Computed values

r²SCAN run on CoPd3 (No. 123), (001) in-plane biaxial strain of +2% finished: lowest ω_opt(Γ) (< 0 if imaginary) = 102.3 1/cm
mTASK run on Cd3ZnS3Se (No. 156) finished: calculated electronic band gap = 2.55 eV
r2SCAN+D3(BJ) run on ZrTiTe4 (No. 12), P = 3 GPa finished: volume per atom = 26.7 Å3/atom
r2SCANh run on InGa5P6 (No. 156) finished: calculated minimum direct energy gap = 1.786 eV
SevenNet-l3i5 (machine-learned potential) run on In2GaAl2Sb5 (No. 119) finished: volume per atom = 32.6 Å3/atom
PET-MAD-S 1.6 (machine-learned potential) run on indium vanadate (No. 63) finished: isotropic average of the lattice thermal conductivity tensor at 300 K = 12.02 W/m·K, isotopically pure lattice thermal conductivity κ_pure at 300 K, averaged over x, y and z = 12.04 W/m·K
r²SCAN run on HgGa4Sb4Te (No. 160), uniaxial strain ∥ [11-20]: -1% finished: volume per atom = 29.9 Å3/atom
GGA-PBEsol run on MgZnO2 (No. 115), P = 4.5 GPa (remark: without LO-TO splitting) finished: top zone-centre optical mode = 570 1/cm
GGA-PBEsol run on TiOsIrAl (F-43m) finished: volume per atom = 13.9 Å3/atom
r²SCAN run on corundum-type manganese(III) oxide finished: net magnetic moment μ = 1.60 μB/atom
r2SCAN+SOC run on LuCoPO (P4/nmm), +1.5% biaxial strain in the (001) plane finished: net magnetic moment μ = 0.14 μB/atom
r²SCAN run on ZrTiZn (No. 107) finished: unit-cell edge length a = 3.167 angstrom, cell length c = 10.91 angstrom, mass per unit volume = 6.203 g/cm³, mean distance to the closest neighbouring atom = 2.803 angstrom